DFT results

When RhCuAl2 in P4/mmm is calculated with r2SCAN meta-GGA, the plasma frequency is 6.47 eV, the rms Fermi velocity is 7.96 ×10⁵ m/s, the resistivity times mean free path is 9.72 ×10⁻¹⁶ Ω m², the lowest plasma frequency is 5.26 eV, the highest plasma frequency is 7.00 eV and the resistivity times mean free path along best axis is 8.40 ×10⁻¹⁶ Ω m².